Computed values

crystal & symmetry & system & functional & remark & result \\
\hline
a-InGaZnO (In:Ga:Zn = 1:4:1) & - & O atom (bonded to 1 In and 2 Ga; 2.69 Å from the defect) at an O vacancy holding two H (charge +2; as one H on metal and a hydroxyl; the missing O was bonded to 1 In, 1 Ga and 1 Zn; nearest metals Ga at 2.1 Å, Zn at 2.2 Å, In at 2.7 Å, Ga at 2.8 Å and Zn at 3.1 Å) & r2SCAN & not checked against measurements; a learned potential made the glass; without the cell's charged background, about 0.2 eV higher per unit of positive charge; with the core hole its sign may differ & initial-state oxygen 1s core-electron binding energy minus its mean value in the film without defects 0.59 eV; initial-state O 1s core-level binding energy shift relative to the same atom in the defect-free structure 0.44 eV \\
grain boundary diffusion of N along the Σ5 (310)[001] symmetric tilt grain boundary in fcc Cu & - & - & PBEsol & the same calculation in r2SCAN missed its lab check & solute segregation energy from the preferred site in bulk copper (negative for binding) -0.88 eV \\
reaction Al(CH3)(Cp)* → Al(Cp)* + CH3* on Al-terminated NiAl(100) & - & - & rev-vdW-DF2 & this method puts whole depositions too far uphill; an adsorbate's ring lies on the surface, and has nearly left its metal & ΔE$_r$ (each adsorbed species calculated separately) -0.39 eV \\
Ru(EtCp)2 adsorbed on bare Ge(100), with buckled dimers (p(2×2)) & - & molecularly adsorbed at 0.78 per nm² & r2SCAN+rVV10 & partly dissociated, with a bond stretched by over 18% & shortest Ru_ads–Ge_surf bond distance 2.54 Å; shortest C_ads–Ge_surf bond distance 2.30 Å; largest Ru-C bond length change upon adsorption 1.592 Å; maximum change in C–C bond length upon adsorption 0.064 Å \\
Mo(NH$_2$)$_2$Cl$_2$ + NH$_3$ → Mo(NH$_2$)$_3$Cl + HCl (gas-phase protonolysis) & - & - & PW6B95-D3(BJ)//ωB97X-D3(BJ) & the same calculation in ωB97M-V missed its lab check on transition metals' reaction enthalpies & enthalpy change of the reaction at 298 K 77.8 kJ mol⁻¹ \\
amorphous In-Ga-O with In:Ga = 1:5 & - & Ga atom (bonded to 5 O at 1.85 to 2.30 Å), defect-free quenched configuration #6 & HSE06 on r2SCAN geometries & such values missed their lab check; a learned potential made the glass; the sign means little, as η is near 1 & ⁷¹Ga quadrupolar coupling constant C_Q -10.3 MHz \\
a-InGaZnO (In:Ga:Zn = 1:3:6) & - & O atom (bonded to 1 Ga and 3 Zn; 3.63 Å from the defect) at interstitial H (charge -1; as a hydroxyl; nearest metals Zn at 2.3 Å, Zn at 2.4 Å, Ga at 2.6 Å, Zn at 2.6 Å and In at 3.0 Å) & r2SCAN & such values missed their lab check; a learned potential made the glass; metals trap two of the electrons, and in HSE06 such forms are almost never as stable as charge +1; includes a lasting rearrangement of the glass & nuclear quadrupole coupling constant C_Q of ¹⁷O 3.97 MHz; EFG asymmetry parameter η 0.15 \\
a-InGaZnO (In:Ga:Zn = 2:3:1) & - & Ga atom (bonded to 5 O; 3.97 Å from the defect) at an O vacancy (charge 0; the missing O was bonded to 2 In and 2 Ga; nearest metals Ga at 1.6 Å, In at 2.0 Å, In at 2.2 Å, Ga at 2.2 Å and Zn at 3.5 Å) & r2SCAN & such values missed their lab check; a learned potential made the glass & ⁷¹Ga quadrupolar coupling constant C_Q 17.7 MHz; EFG asymmetry parameter η 0.38 \\
ZrC & Fm-3m & Ta on Zr's site, rich limits set by the pure elements or spontaneous vacancies, ignoring other compounds & r2SCAN & not checked against measurements & solution energy of Ta under Zr-rich conditions, relative to bulk Ta -0.75 eV; solution energy of Ta under C-rich conditions, relative to bulk Ta -1.89 eV \\
a-InGaZnO (In:Ga:Zn = 1:2:1) & - & O atom (neighbours Ga at 1.84 Å (which has 4 O), Zn at 2.00 Å (4 O), In at 2.07 Å (6 O)), quenched sample no. 6, free of defects, convolved with a 1 eV broadening function, energies calibrated on the observed peak of ZnO & r2SCAN with half a core hole & such values missed their lab check; a learned potential made the glass & photon energy of the 5th of 5 absorption maxima at the oxygen K edge 545.9 eV \\
AlCl2(H2O)–NH2 in an aqueous environment & - & unreacted, with the bond to be attacked shown as a dash & ωB97M-V/SMD//B3LYP-D4 & - & Al(central)–N(leaving) Wiberg index 0.41; IAO charge on the central Al atom 1.27 e; IAO charge q(N) of the leaving atom -0.83 e; highest occupied orbital eigenvalue ε$_H$ -10.647 eV; energy of the lowest unoccupied molecular orbital (which may be diffuse) 0.465 eV \\
amorphous In-Zn-O with In:Zn = 1:2 & - & Zn atom (neighbours O at 1.93, 2.00 and 2.11 Å; H at 1.59 Å; nearest metal Zn at 2.68 Å; 1.59 Å from the defect) at interstitial H (charge -1; as H on metal; nearest metals Zn at 1.6 Å, Zn at 1.9 Å, In at 2.2 Å, Zn at 3.0 Å and In at 3.4 Å) & r2SCAN & not checked against measurements; a learned potential made the glass; usually not the lowest form at this charge; without the cell's charged background, about 0.2 eV higher per unit of positive charge; with the core hole its sign may differ & initial-state zinc 1s core-electron binding energy minus its mean value in the film without defects 0.89 eV; initial-state Zn 1s core-level binding energy shift relative to the same atom in the defect-free structure 0.65 eV \\
reaction Mo(C6H6)2* + O* → Mo(cyclo[CCHCHCHCHCH])(C6H6)* + OH* on Mo(321) & - & - & harmonic transition-state theory on r2SCAN+rVV10//rev-vdW-DF2 & the same calculation in rev-vdW-DF2 missed its lab check on barriers; an adsorbate's ring lies on the surface, and has nearly left its metal; the barrier may be far too high, as the path may not begin at the reactant's lowest pose & common logarithm of the rate constant of the forward reaction in s⁻¹ per site, at 200 °C and unit coverages -2.7; common logarithm of the rate constant of the forward reaction in s⁻¹ per site, at 300 °C and unit coverages -0.1; common logarithm of the rate constant of the forward reaction in s⁻¹ per site, at 400 °C and unit coverages 1.8; base-10 logarithm of the per-site reverse rate constant in s⁻¹ at 300 °C and unit coverages 0.0 \\
quartz (O$_2$Si) & #154 & Ge–Cu complex ($\mathrm{Ge_{Si}}$–$\mathrm{Cu_{i}}$), charge 0, spin 1/2, about C1 symmetry, nucleus: O with 1 Si at 1.60 Å and 1 Ge at 1.76 Å, 3.75 Å from the atom with the most spin & PBEsol on HSE06 geometries & this charge is never the stable one & ¹⁷O Fermi contact term -21.1 MHz; electron–nuclear dipolar coupling constant T for ¹⁷O (A∥ = A$_{iso}$ + 2T) -3.63 MHz; electric quadrupole interaction constant eQV_zz/h of O-17 -6.11 MHz; ∫(ρ↑ − ρ↓) dV over the atom's Voronoi cell 0.022 electrons \\
a-InGaZnO (In:Ga:Zn = 1:1:2) & - & O atom (neighbours Zn at 1.98 Å (which has 4 O), Zn at 2.01 Å (2 O), In at 2.19 Å (6 O), In at 2.26 Å (5 O); 2.77 Å from the defect) at an O vacancy with one H 2.1 Å away (charge 0; as H on metal; the missing O was bonded to 1 In, 1 Ga and 2 Zn; the metals nearest to the vacant site are Zn at 1.6 Å, Zn at 1.9 Å, In at 2.2 Å, Ga at 3.0 Å and Ga at 3.5 Å) & HSE06 on r2SCAN geometries & a learned potential made the glass; it may ionize in a larger cell; this form is never the stable one in HSE06 & atomic s spin population ρ$_s$ in the PAW sphere 0.003 electrons; p spin population ρ$_p$ inside the atom's PAW sphere 0.035 electrons \\
zinc-blende BN & - & Si–H complex ($\mathrm{Si_{B}}$–$\mathrm{H_{i}}$), charge +1, spin 1/2, about C3v symmetry, nucleus: N with 3 B at 1.57 Å and 1 Si at 1.70 Å, 3.32 Å from the atom with the most spin & HSE06 & this charge is never the stable one & ¹⁴N A-tensor eigenvalue of smallest magnitude 4.47 MHz; ¹⁴N HFC principal value A$_{ii}$ (second largest in magnitude) 4.47 MHz; largest-magnitude principal value of the ¹⁴N hyperfine tensor 5.68 MHz; core-polarization contribution to the ¹⁴N isotropic hyperfine coupling constant -0.16 MHz \\
reaction Ni(CH3N(CH3)CH2C(CH3)O)(dmap)* → Ni(dmap)* + CH3N(CH3)CH2C(CH3)O* on Ni-terminated δ-Ni2Si(100) (axes b < a < c) & - & dmap: 1-dimethylamino-2-propoxide & r2SCAN+rVV10//rev-vdW-DF2 & the same calculation in rev-vdW-DF2 missed its lab check & reaction barrier measured from the adsorbed reactant 0.57 eV \\
AlN & - & Ti–Zn complex ($\mathrm{Ti_{Al}}$–$\mathrm{Zn_{Al}}$), charge -1, spin 1/2, about Cs symmetry, nucleus: Al with 4 N at 1.85 to 1.90 Å, 3.19 Å from the atom with the most spin, mean of 2 alike & DD-PBE0 on HSE06 geometries & the sign means little, as η is near 1 & ²⁷Al quadrupolar coupling constant 2.26 MHz \\
reaction Co(tmeda)Cl2(g) + 2/3 NH3(g) → Co(s) + CH3N(CH3)CHCHN(CH3)CH3(g) + H2(g) + 1/3 N2(g) + 2 HCl(g) & - & tmeda: tetramethylethylenediamine & r2SCAN+rVV10//rev-vdW-DF2 & this method missed its lab check, putting depositions too far uphill & ΔE$_{el}$ for the reaction 3.35 eV; Gibbs free energy change at 200 °C for gaseous reactants and products each at 1 bar 1.11 eV; Gibbs free energy change at 300 °C for gaseous reactants and products each at 1 bar 0.74 eV; Gibbs free energy change at 400 °C for gaseous reactants and products each at 1 bar 0.38 eV \\
H(ads) on Rh(211) with 1.7 C5H4Et(ads) per nm² already present & - & 1.78 nm² surface supercell & rev-vdW-DF2 & this method missed its lab check on clean surfaces; the clean surface's cell may differ in width & shift in adsorption energy vs. the clean surface (positive if weaker) 0.06 eV \\
beta-Ga2O3 & C2/m & vacancy of Ga next to interstitial H, on the Ga site with 4 O neighbours at a mean 1.84 Å, net spin 1 μB at charge -1 and 0 μB at charge -2, in a metastable form at charge -2 & DD-r2SCAN & such values missed their lab check & emission FWHM at 0 K for electron capture in charge state -1 0.59 eV \\
hexagonal La$_2$O$_3$ & #164 & F–vacancy complex ($\mathrm{F_{O}}$–$\mathrm{V_{O}}$), most favourable atomic arrangement for each defect charge & HSE06 & the supercell may bias an open shell's anisotropy; not checked against measurements & shift of the defect formation energy on -1.5% hydrostatic volume change, q = -1, Fermi level pinned at the valence band maximum 68 meV; shift of the defect formation energy on +1.5% hydrostatic volume change, q = -1, Fermi level pinned at the valence band maximum -82 meV; change in defect formation energy at -2% biaxial strain in the (001) plane for charge state -1, with the Fermi level at the VBM 156 meV; change in defect formation energy at +2% biaxial strain in the (001) plane for charge state -1, with the Fermi level at the VBM -320 meV; strain-induced shift in formation energy for the lowest-energy defect orientation, uniaxial stress along [100], -1% strain, q = -1, E$_F$ = E$_{VBM}$ -36 meV; strain-induced shift in formation energy for the lowest-energy defect orientation, uniaxial stress along [100], +1% strain, q = -1, E$_F$ = E$_{VBM}$ -46 meV \\
a-InGaZnO (In:Ga:Zn = 3:2:1) & - & Zn atom (bonded to 4 O; 2.92 Å from the defect) at an O vacancy holding one H (charge +1; as H on metal; the missing O was bonded to 2 In, 1 Ga and 1 Zn; nearest metals In at 2.0 Å, In at 2.1 Å, Ga at 2.7 Å, Zn at 2.9 Å and Zn at 3.0 Å) & r2SCAN & such values missed their lab check; a learned potential made the glass & ⁶⁷Zn NQCC (C_Q) 28.3 MHz; EFG asymmetry parameter η 0.62 \\
gaseous GeMeCl3 & - & name: trichloro(methyl)germane & binary-encounter-Bethe (BEB) theory on G0W0 levels//ωB97X-D3(BJ) & not checked against measurements & electron impact energy at maximum σ$_{ion}$ 68 eV \\
Si–O bond cleavage in Si(CH$_2$Cl)(CH$_3$)$_2$-OSiH$_3$ (silylated oxide or low-k film cluster model) by HF$_2$⁻ in aqueous solution & - & microsolvated by 3 extra waters, 1 mol/L etchant, associative route & LC-ωPBE-D3(BJ)/SMD//B3LYP-D4 & this method missed its lab check & maximum Gibbs energy rise from the reactants or any minimum to a later transition state at 25 °C 82.9 kJ mol⁻¹; log10 of the per-bond transition state theory rate in s⁻¹ at 25 °C in 1 M etchant -1.7 \\
surface reaction Ir(CH$_2$CHCH$_2$)(CO)$_3$_ads → Ir(CH$_2$CHCH)(CO)$_3$_ads + H_ads on Ir(211) with 7.7 × 10¹⁴ cm⁻² of preadsorbed NH & - & 1.82 nm² surface supercell & harmonic transition-state theory on rev-vdW-DF2 & this method missed its lab check on clean surfaces' barriers; an adsorbed state may be short-lived; it may split as it lands; the barrier may be far too high, as the path may not begin at the reactant's lowest pose; the barrier may be far too high, as the top wasn't joined to the reactant; no saddle, as the path falls straight to the products; may be too fast, as any rise to the separated fragments isn't counted; further bonds break past the saddle & decadic logarithm of the forward rate coefficient in s⁻¹ at 200 °C 2.6; decadic logarithm of the forward rate coefficient in s⁻¹ at 300 °C 4.4; decadic logarithm of the forward rate coefficient in s⁻¹ at 400 °C 5.7 \\
CaF$_2$ & #225 & vacancy–H complex ($\mathrm{V_{Ca}}$–$\mathrm{H_{i}}$), charge state -1, C_2v symmetry & PBEsol at r2SCAN's lattice & - & ⟨d(H–F)⟩ (defect H, 2 neighbors, 72-site cell, 1 k-point) 1.156 Å; H···F distance from the defect's H to the nearest acceptor it faces (72-site supercell, single k-point) 1.159 Å \\
electron-induced loss of a singly charged chlorine cation from gas-phase ZrCl$_4$(C$_2$H$_4$) leaving neutral ZrCl$_3$(C$_2$H$_4$) and 2 free electrons & - & - & CCSD(T)//ωB97X-D3(BJ) & not checked against measurements & 0 K thermochemical threshold energy 16.98 eV \\
Al replacing Si at the Ta-terminated WC-type TaN(0001)/C54 TiSi$_2$(001) coincidence interface & - & one solute atom per 1.38 nm², matched at 7:19 surface cells, rotated by 4.2°, TaN strained by -1.2% and -1.8%, with a the shortest axis and c the longest & r2SCAN & not checked against measurements; an idealized interface, with no sites tried inside the TaN; the host has moments that may be an artifact & impurity segregation energy at the most favourable site with respect to a substitutional lattice site in bulk TiSi$_2$ (negative = exothermic) -0.28 eV \\
Ga7AlAs8 & F-43m & interstitial P, an ordered alloy & r2SCAN with HSE06 band edges & a lower state may be missing; spin-orbit coupling matters here, and is left out; a charge may not be stable & (+/0) thermodynamic transition level above the valence band edge 0.72 eV; donor ionization energy (+/0) 0.77 eV; acceptor ionization energy (0/−) 0.85 eV; (0/−) thermodynamic transition level below the conduction band edge 0.63 eV \\
hydroxylated monoclinic HfO$_2$($\bar{1}$11) slab carrying 2.3 bridging and 2.3 terminal OH groups per square nanometer & - & band of the bend of OH bonded to two Hf (the highest in wavenumber of 4 such; one mode per cell) at the reacting site after the step O-H* + SiCl4 → O-SiCl3* + HCl, 1.3 nm² supercell & PBEsol & such values missed their lab check in r2SCAN+rVV10; the product may have lower forms & harmonic frequency 1103 cm⁻¹ \\
anatase TiO2 & I41/amd & Bi on Ti's site, net spin 1 μB at charge 0 and 0 μB at charge -1 & DD-r2SCAN & one charge is never the lowest (negative U); the host also self-traps holes; such barriers missed their lab check, and real ones can be far lower & hole capture barrier E$_b$ (classical, CCD, initial charge state q = -1) 0.90 eV; Marcus barrier for hole capture in charge state -1 0.72 eV \\